DFT results

Ba2Pt4GeSb3 [P-4m2, #115], +2.4% biaxial strain parallel to (110), zero out-of-plane strain by PBEsol -> strain energy Es 16.04 meV per atom, average in-plane normal stress (+ tensile, − compressive) 4.475 GPa
CoPtPdNi5 [P4/mmm, #123], ε_[110] = +1%, uniaxial by SevenNet-l3i5 (machine-learned potential) -> strain energy Es 0.550 meV per atom, longitudinal stress in uniaxial tension (+) or compression (−) 1.433 GPa
K2Ti4O9 [C2/m], at 4 GPa by r2SCAN+D3(BJ) -> hole effective mass (harmonic mean over directions) 5.139 m0
LuB2C2 [P4/mbm, #127], strained +3% in shear between [110] and [001] by r2SCAN -> average nearest-neighbor distance ⟨dNN⟩ 1.729 Å, shortest Lu–neighbor distance in the first coordination shell 2.595 Å, longest Lu bond length in the first coordination shell 2.726 Å
Ti3Nb3Pt2 [Pmm2] by r2SCAN+SOC -> volume per atom 16.5 A^3/atom
CuAu3Ag2In4Sn2 [Pmm2, #25] by PBEsol -> volume per atom 21.9 A^3/atom
Pt7Pb [Fm-3m, #225], keeping the Pt7Ge lattice by LDA -> D(E) averaged from about 0.2 eV below to about 0.2 eV above EF 1.074 states/eV per atom
HfFeMg4 [F-43m, #216] by HSE06 (remark: not the ground state) -> net magnetic moment μ 0.11 μB/atom